{"compound": "pristine Cu(111)", "system": "bis(ethylcyclopentadienyl)ruthenium adsorbed on a full inhibitor layer of 3-hexyne (bound by hexyne → C6H9* + ½ H2; 2.7 per nm²), less one molecule per cell,, 1.48 nm² periodic slab model", "method": "transition-state theory on optB88-vdW//r2SCAN+rVV10", "remark": "not checked against measurements; with estimated vibrations", "Ea(molecular desorption, 250 °C) in the Arrhenius rate law [eV]": 1.08, "common logarithm of k_des in s⁻¹ for the molecularly adsorbed species leaving intact at 150 °C": 5.4, "common logarithm of k_des in s⁻¹ for the molecularly adsorbed species leaving intact at 250 °C": 7.9, "common logarithm of k_des in s⁻¹ for the molecularly adsorbed species leaving intact at 350 °C": 9.5}
{"compound": "Pca2₁ Hf0.5Zr0.5O2 with Y on 3.12% and Ta on 3.12% of the cation sites", "system": "stress-free cell, one SQS of composition Hf15Zr15YTaO64, uniform +P to -P reversal, polar ↔ spacer layers", "method": "r2SCAN+rVV10", "mean anion travel with respect to the cation sublattice [angstrom]": 0.571, "effective charge per anion over the polarization reversal path [e]": -1.96}
{"compound": "bare TiN(100) slab", "system": "reaction Ru(PhEt)(Et-chd) → Ru(PhEt)* + Et-chd* (Ru(PhEt)(Et-chd) = (1-ethyl-1,4-cyclohexadiene)(ethylbenzene)ruthenium) at a full inhibitor layer of trimethoxy(propyl)silane (bound by Si(nPr)(OMe)3 → SiC5H13O2* + CH3O*; 1.7 per nm²), lateral cell area 1.78 nm², under 10 Pa of gas", "method": "transition-state theory on optB88-vdW//r2SCAN+rVV10", "remark": "not checked against measurements; from a constrained structure, not a true saddle; its electronic state is in doubt; the final products' energy is unknown; with estimated vibrations", "log10 of the net turnover frequency in s⁻¹ at 150 °C, neglecting competing reactions": -42.7, "log10 of the net turnover frequency in s⁻¹ at 250 °C, neglecting competing reactions": -34.8, "log10 of the net turnover frequency in s⁻¹ at 350 °C, neglecting competing reactions": -29.4}
{"compound": "Sc2O3 in non-crystalline form", "system": "reaction Sc-O + H2O → Sc-OH + H-O of one molecule with one Sc-O bond, for a single typical 2.14 Å bond, target Sc 6-fold coordinated by O, leaving O 4-fold by Sc at 97°, 98° and 118° to the bond", "method": "PBE0-D3(BJ) on r2SCAN+rVV10 geometries", "remark": "barely checked against measurements; a learned potential made the glass; other bonds change too; probably about 0.2 eV too low, to judge by coupled cluster on molecules; the search is unsure in glasses with a metal; the attacked bond doesn't fully break", "relative TS energy ΔETS (w.r.t. the gas-phase reactant and guest-free glass) [eV]": 1.63, "barrier height from the molecule's lowest-energy configuration adjacent to the bond [eV]": 0.20}
{"compound": "pristine Ru(0001)", "system": "reaction Ru(dmbd)(CO)3 → C9H9O3Ru* + H* (by C-H scission; Ru(dmbd)(CO)3 = tricarbonyl(2,3-dimethylbutadiene)ruthenium) at a full inhibitor layer of trimethoxy(propyl)silane (bound by Si(nPr)(OMe)3 → SiC6H15O3* + ½ H2; 1.9 per nm²), 1.57 nm² periodic slab model", "method": "optB88-vdW//r2SCAN+rVV10", "remark": "not checked against measurements; an unconfirmed saddle; the inhibitors move aside, over an unknown barrier", "energy of the transition state with respect to the separated reactants [eV]": 0.91, "activation barrier from the adsorbed state [eV]": 1.58, "increase in TS energy caused by the inhibitor, relative to the uninhibited surface, each at its best site [eV]": 3.78}
{"compound": "beta-SiC", "system": "substitutional W impurity at the C site, 1×10²⁰ cm⁻³ defects in the +4 charge state, W displaced on relaxation into an interstitial–vacancy-like pair, without phonon–carrier scattering", "method": "PBEsol (partly with r2SCAN force constants) + T-matrix and Boltzmann transport", "remark": "the same calculation in r2SCAN missed its lab check on dopants that give free carriers; the defect's scattering is probably a little low; may not be converged in the phonon mesh", "decrease in the lattice contribution to the thermal conductivity at 300 K [%]": 81, "defect contribution to the thermal resistivity at 300 K [m K/kW]": 8.8}
{"compound": "the reaction MoOCl4* → MoOCl3* + Cl* on Mo(110)", "method": "rev-vdW-DF2", "remark": "this method puts whole depositions too far uphill", "reaction energy E_rxn, non-interacting separate adsorbates [eV]": -1.06}
{"compound": "amorphous SiO2 slab with 4.1 Si-bound CH3 groups per nm² of surface", "system": "etch step (*O)2Si(CH3)2 + HF(g) → (*O)2SiF(CH3) + CH4(g) (HF replacing CH3), at the silicon atom that originally has 1.64 and 1.65 Å Si-O bonds and 1.84 and 1.85 Å Si-C bonds, losing the 1.84 Å bond, 1.45 nm² per cell", "method": "r2SCAN+rVV10", "remark": "may include the release of crowding strain; one patch of a glass that a learned potential made; one site of one small amorphous model", "newly formed Si–F bond distance in the product state [angstrom]": 1.60}
{"compound": "SiClN(CH3)2/TiSi(210) (Si termination, lattice parameters b < c < a)", "method": "rev-vdW-DF2", "closest N(ads)–Ti(surf) contact [angstrom]": 2.26, "shortest Si_ads–Si_surf distance [angstrom]": 2.41, "closest Si(ads)–Ti(surf) contact [angstrom]": 2.48, "r(C–N) within the adsorbate [angstrom]": 1.48, "r(N–Si) within the adsorbate [angstrom]": 1.83, "r(Si–Cl) within the adsorbate [angstrom]": 2.13}
{"compound": "amorphous InGaZnO4 of low density (4.75 g/cm³)", "system": "O atom (bonded to 2 In, 1 Ga and 1 Zn at 1.91 to 2.39 Å), defect-free, quenched sample 5", "method": "LAK on r2SCAN geometries", "remark": "such values missed their lab check; a learned potential made the glass", "¹⁷O quadrupole coupling C_Q (eQV_zz/h) [MHz]": -2.77}
{"compound": "trigonal YOF", "system": "interstitial H atom", "method": "HSE06", "remark": "a lower state may be missing", "most positive stable charge [e]": 1, "lower limit of the stable charge states [e]": -1}
{"compound": "reactant complex of the gas-phase oxidative addition Rh(acac)(CO) + CH3OH → RhH(CH3O)(acac)(CO)", "system": "singlet; acac: acetylacetonate", "method": "PBE0-D3(BJ)//ωB97X-D3(BJ)", "remark": "not checked against measurements", "enthalpy at 298 K with respect to the infinitely separated reactants [kJ/mol]": -106.2}
{"compound": "In5Hf2", "space_group": "P4/mbm, tetragonal", "system": "r2SCAN-relaxed structure", "method": "r2SCAN with spin–orbit coupling", "ρ₀λ product along a (constant mean free path approximation) [×10⁻¹⁶ Ω m²]": 49.2, "(ρ₀λ)_c, constant mean free path [×10⁻¹⁶ Ω m²]": 10.4, "ρλ product (constant mean free path, from the direction-averaged conductivity) [×10⁻¹⁶ Ω m²]": 22.0}
{"compound": "bixbyite In2O3", "system": "C–vacancy defect pair (C_O–v_O), most favourable atomic arrangement for each defect charge", "method": "HSE06", "remark": "not checked against measurements", "algebraically smallest eigenvalue of Pij, the elastic dipole tensor, in the 0 charge state (positive if the crystal expands) [eV]": 6.2, "intermediate eigenvalue of the elastic dipole tensor in charge state 0 (positive for lattice expansion) [eV]": 10.3, "largest principal value of the elastic dipole tensor in charge state 0 (positive for lattice expansion) [eV]": 12.1}
{"compound": "amorphous In-Zn-O with In:Zn = 1:3", "system": "In atom (neighbours O at 2.04, 2.04, 2.11 and 2.22 Å; nearest metal Zn at 2.96 Å; 2.32 Å from the defect) at an O vacancy (charge +1; the missing O was bonded to 2 In and 1 Zn; nearest metals Zn at 1.8 Å, In at 2.2 Å, In at 2.3 Å, Zn at 3.2 Å and Zn at 3.3 Å)", "method": "LAK on r2SCAN geometries", "remark": "not checked against measurements; a learned potential made the glass; it may ionize in a larger cell; the isotropic part lacks core polarization; this form is never the stable one in HSE06", "¹¹⁵In hyperfine tensor average (Axx + Ayy + Azz)/3 [MHz]": 103, "¹¹⁵In A-tensor principal value (smallest by absolute value) [MHz]": 93.0, "¹¹⁵In hyperfine coupling tensor principal component (intermediate in magnitude) [MHz]": 93.0, "strongest principal hyperfine coupling to the indium-115 nucleus [MHz]": 121}
{"compound": "Si(001)-(2×1) with no spectator adsorbates around the reaction site", "system": "reaction Cl* + H* → HCl(g) (recombinative desorption) at the two atoms of one dimer (Si-Cl and Sn-H), 2.36 nm² simulation cell", "method": "r2SCAN+rVV10", "remark": "not checked against measurements", "ΔE to the non-interacting products (reaction energy) [eV]": 2.10, "energy change of reaction up to the adsorbed products [eV]": 1.73, "ΔE_des of the gaseous product [eV]": 0.37}
{"compound": "the reaction CH* → C* + H* on Al/Rh-terminated RhAl(110)", "method": "harmonic transition-state theory on r2SCAN+rVV10//rev-vdW-DF2", "remark": "the same calculation in rev-vdW-DF2 missed its lab check on barriers", "base-10 logarithm of the forward reaction rate constant in s⁻¹ at 200 °C": -1.4, "base-10 logarithm of the forward reaction rate constant in s⁻¹ at 300 °C": 1.1, "base-10 logarithm of the forward reaction rate constant in s⁻¹ at 400 °C": 3.0, "log₁₀(k_−1/s⁻¹), reverse step, per site with θ = 1 for each reacting adsorbate, T = 300 °C": 5.3}
{"compound": "2H-WS2 (P63/mmc) with Ta on 3.12% of the W sites (5.7×10²⁰ cm⁻³)", "system": "bulk layered crystal, periodic array of neutral dopants, at the undoped r2SCAN+rVV10 lattice, no spin-orbit coupling", "method": "LAK on r2SCAN+rVV10 geometries", "remark": "the same calculation in HSE06 missed its lab check", "optical effective mass m*_opt (undoped host, rigid bands, same hole concentration) [m_0]": 0.744, "unscreened free-carrier plasma energy from rigid emptying of the undoped host's valence bands to the same hole concentration [eV]": 1.03}
{"compound": "the gas-phase dissociation dmp⁺ (rearranged) → (CH3)2NCH2CH2CH + H⁺", "system": "parent molecule: 3-dimethylaminopropyl radical", "method": "ωB97M-V//ωB97X-D3(BJ)", "remark": "not checked against measurements; a ground state's spin is unsure", "D(0 K) [eV]": 13.14}
{"compound": "2H-WSe2", "space_group": "P6_3/mmc, hexagonal", "system": "substitutional N impurity at the Se site, Δμi = 0 for all elements, relative to the elemental phases", "method": "rev-vdW-DF2 with HSE06 band edges", "remark": "not checked against measurements", "formation energy (EF = Eg/2) [eV]": 0.88, "energetically most favorable charge state, Fermi level halfway between VBM and CBM [e]": -1}
{"compound": "vacancy-compensated La-doped Pca2₁ Hf0.5Zr0.5O2, La on 6.25% of cation sites and vacancies on 1.56% of O sites", "system": "epitaxially strained to the (001) plane of the polar phase at 0% biaxial strain, in its own lowest-energy orientation, single Hf15Zr15La2O63 SQS", "method": "r2SCAN+rVV10", "remark": "not checked against measurements", "shortest lattice parameter of the pseudocubic cell [angstrom]": 5.066, "intermediate pseudocubic lattice constant [angstrom]": 5.109, "long-axis lattice parameter of the pseudocubic cell [angstrom]": 5.281}
{"compound": "the gas-phase reaction HfCp2Cl2 + SiH3OH → Hf(OSiH3)CpCl2 + CpH", "system": "second reactant: a molecular model of a lone silanol, in its smallest model; surface modeled: silica", "method": "transition-state theory with Eckart tunneling on PBE0-D3(BJ)//ωB97X-D3(BJ)", "remark": "not checked against measurements; part of the path wasn't followed, so the barrier may be higher", "log10 k_HPL at 100 °C (k in cm³/molecule/s)": -22.5, "log10 k_HPL at 200 °C (k in cm³/molecule/s)": -21.0, "log10 k_HPL at 300 °C (k in cm³/molecule/s)": -20.0, "log10 k_HPL at 400 °C (k in cm³/molecule/s)": -19.2}
{"compound": "slab model of the monoclinic HfO2 (001) surface (P21/c, free-standing, 6 cation layers)", "system": "after adsorption of 1 H2O per 26 Å² on each of the two surfaces", "method": "one-shot HSE06 on r2SCAN+rVV10 orbitals and geometries", "remark": "not checked against measurements; sensitive to the arrangement of H", "change in ionization potential relative to the bare film (from the bulk VBM, averaged over both surfaces) [eV]": -0.67}
{"compound": "isolated neutral I–Os atom pair", "system": "lowest state found, referenced to the free atoms", "method": "scalar-relativistic CCSD(T)", "remark": "not checked against measurements", "potential energy of interaction with the atoms 0.5 Å apart [eV]": 4306.0, "potential energy of interaction with the atoms 0.6 Å apart [eV]": 2393.0, "potential energy of interaction with the atoms 0.7 Å apart [eV]": 1382.5, "potential energy of interaction with the atoms 0.8 Å apart [eV]": 822.6, "potential energy of interaction with the atoms 0.9 Å apart [eV]": 510.5, "potential energy of interaction with the atoms 1 Å apart [eV]": 325.9}
{"compound": "AlH on Al-terminated RuAl(100)", "method": "rev-vdW-DF2", "sum of net atomic Bader charges over the adsorbate [e]": -0.58, "ΔWF on adsorption, 1.07 nm² per adsorbate [eV]": 0.57, "highest harmonic vibrational frequency of the adsorbate [cm⁻¹]": 1230}
{"compound": "isolated neutral Na–Sr atom pair", "system": "lowest state found, referenced to the free atoms", "method": "scalar-relativistic LDA", "remark": "not checked against measurements", "potential energy of interaction with the atoms 3 Å apart [eV]": -0.021, "potential energy of interaction with the atoms 3.25 Å apart [eV]": -0.235, "potential energy of interaction with the atoms 3.5 Å apart [eV]": -0.331}
{"compound": "polar o-phase of Hf0.5Zr0.5O2 (Pca2₁)", "system": "biaxially strained (-1%) (001) film, one Hf16Zr16O64 special quasi-random supercell, monodomain state, direction 1 the long axis and direction 3 the polar axis, with P measured from fluorite", "method": "r²SCAN", "remark": "not checked against measurements", "stiffness tensor element c11 [GPa]": 419, "stiffness tensor element c22 [GPa]": 411, "stiffness tensor element c33 [GPa]": 411, "stiffness tensor element c23 [GPa]": 141, "stiffness tensor element c13 [GPa]": 125, "stiffness tensor element c12 [GPa]": 172}
{"compound": "bare Rh(111) surface", "system": "C atom (bonded to 3 H and C; 6.5 Å above the adsorbate-free surface's top heavy atom) of intact adsorbed Si(OEt)4, adsorbate coverage of 1.01 per nm²", "method": "r2SCAN ΔSCF on r2SCAN+rVV10 geometries", "remark": "not checked against measurements", "initial-state part of the C 1s shift (relative to C bonded to 3 H and C in gaseous Si(OEt)4, after adding the adsorbate-free surface's work function) [eV]": 2.33}
{"compound": "amorphous In-Zn oxide (In:Zn = 1:5)", "system": "Zn atom (bonded to 4 O at 1.92 to 2.23 Å), defect-free, quenched sample 2", "method": "r2SCAN with semicore states", "remark": "such values missed their lab check; a learned potential made the glass", "nuclear quadrupole coupling constant C_Q of ⁶⁷Zn [MHz]": 24.1}
{"compound": "zinc-blende GaAs", "space_group": "F-43m", "system": "Br on As's site, charge +2, no free-carrier scattering, 1e20 defects/cm³", "method": "HSE06 (partly with r2SCAN force constants) + T-matrix and Boltzmann transport", "remark": "the same calculation in r2SCAN missed its lab check on dopants that give free carriers", "lattice thermal conductivity at 300 K with defect scattering from the mass difference only [W/(m·K)]": 46.1}
{"compound": "one Ca atom on suspended single-layer 1H-MoS2 with a vacancy cluster of one Mo plus three nearest-neighbour S atoms, cut from the top face", "system": "landing site when arriving from above, periodic 77-atom sheet", "method": "HSE06+rVV10 on r2SCAN+rVV10 geometries", "ε_HOMO relative to E_vac on the atom's side [eV]": -5.83, "LUMO energy relative to the vacuum level on the atom's side [eV]": -4.79}
{"compound": "OSG (SiCOH) with a Si-CH2-Si to Si-O-Si ratio of 1:3 (Si32C16O48H32 cell)", "system": "reaction Si-O + H2 → Si-H + H-O of one molecule with one Si-O bond, a single typical 1.62 Å bond between the attacked Si (bound to 3 O, 1 C) and the leaving O (bound to 2 Si, bond angle 138°)", "method": "r2SCAN on r2SCAN+rVV10 geometries", "remark": "barely checked against measurements; the glass is a bond-switching model; probably about 0.2 eV too low, to judge by coupled cluster on molecules", "relative TS energy ΔETS (w.r.t. the gas-phase reactant and guest-free glass) [eV]": 2.99, "barrier height from the molecule's lowest-energy configuration adjacent to the bond [eV]": 2.92}